1. InGaZnO4 in the amorphous state, O atom (neighbours Ga at 1.93 Å (which has 4 O), Zn at 2.04 Å (4 O), In at 2.07 Å (5 O), In at 2.45 Å (3 O); 3.47 Å from the defect) at an O vacancy holding one H (charge -1; as H on metal; the missing O was bonded to 1 Ga and 2 Zn; nearest metals Ga at 1.8 Å, Zn at 2.1 Å, In at 2.5 Å, Zn at 3.0 Å and Zn at 3.4 Å): r2SCAN ΔSCF (remark: not checked against measurements; a learned potential made the glass; metals trap two of the electrons, and in HSE06 such forms are almost never as stable as charge +1; includes a lasting rearrangement of the glass; without the cell's charged background, about 0.2 eV higher per unit of positive charge) core-electron binding energy shift ΔCEBE of O 1s from the O mean in the defect-free film 0.90 eV